Calculated properties

We ran HSE06 on double perovskite Ba₂MgTeO₆ and found that its theoretical bandgap is 4.0 eV.